Compound, Symmetry, Theory, Bulk modulus [GPa]
HfTiCo2Ir2Al2, P-4m2, r²SCAN, 202
monoclinic Ag2CuP4O12, "C2/c, #15", r²SCAN, 47
tetragonal Sc2AuZn, "P4/mmm, #123", r²SCAN, 97
tetragonal Ho2Re3Si5, "P4/mnc, #128", r²SCAN, 179
monoclinic Ba2Tb2Co4O11, "P2, #3", r2SCAN+U, 153
MoNiRhPt, I-4m2, r²SCAN, 282
cubic TiCoIrSn, "F-43m, #216", r²SCAN, 196
tetragonal YZrAs, "I4/mmm, #139", r²SCAN, 92
Zn2P4O12·8H2O, P-1, r²SCAN, 38
tetragonal Cu3InS4, "I-42m, #121", r²SCAN, 82
tetragonal BaRhIrB2, "I-4m2, #119", r²SCAN, 103
tetragonal Sr4Al6MoO16, "I-4m2, #119", r²SCAN, 94